Computed values

At the RPBE//rev-vdW-DF2 level, the dissociation step N₂(a) → 2 N(a) over Mo(110) with an adlayer of 5.3 CN per nm² (cell cross-section 1.12 nm^2) (remark: not checked against measurements; the layer rearranges into a higher form than its reference, and a lower one may exist) shows a reaction energy with each species adsorbed separately of -1.88 eV.